First-principles data

Ge4 K2 O7 in P3̄m1; DFT (r2SCAN); elastic tensor component C11 163 GPa; elastic tensor component C12 60.3 GPa; elastic tensor component C13 20.1 GPa; elastic tensor component C33 63.0 GPa; elastic tensor component C44 17.6 GPa; elastic tensor component C14 -0.8 GPa
Al1 Ge6 Pr2 in C2/m; DFT (r2SCAN); elastic tensor component C46 0.0 GPa
NbCoPd in Cmcm; DFT (r2SCAN); elastic tensor component C11 209 GPa; elastic tensor component C12 200 GPa; elastic tensor component C13 142 GPa; elastic tensor component C22 313 GPa; elastic tensor component C23 128 GPa; elastic tensor component C33 316 GPa
Gd1 Mo16 O44 in P1; r²SCAN+U; elastic tensor component C44 20.6 GPa; elastic tensor component C55 23.3 GPa; elastic tensor component C66 32.8 GPa; elastic tensor component C14 3.6 GPa; elastic tensor component C15 2.0 GPa; elastic tensor component C16 2.4 GPa
Sr2PN3 in Cmcm; DFT (r2SCAN); elastic tensor component C11 188 GPa; elastic tensor component C12 80.9 GPa; elastic tensor component C13 49.6 GPa; elastic tensor component C22 166 GPa; elastic tensor component C23 53.4 GPa; elastic tensor component C33 279 GPa
KHg2-type SrAl₂; DFT (r2SCAN); elastic tensor component C11 100 GPa; elastic tensor component C12 19.7 GPa; elastic tensor component C13 28.8 GPa; elastic tensor component C22 94.7 GPa; elastic tensor component C23 30.2 GPa; elastic tensor component C33 75.4 GPa
C₈H₃Cl₂CuNO₄ in P2₁/c; r²SCAN+rVV10; elastic tensor component C11 219 GPa; elastic tensor component C12 6.4 GPa; elastic tensor component C13 6.3 GPa; elastic tensor component C22 26.8 GPa; elastic tensor component C23 10.7 GPa; elastic tensor component C33 18.3 GPa
As1 Pd1 V6 in Pm3̄; DFT (r2SCAN); elastic tensor component C11 357 GPa; elastic tensor component C12 126 GPa; elastic tensor component C44 83.4 GPa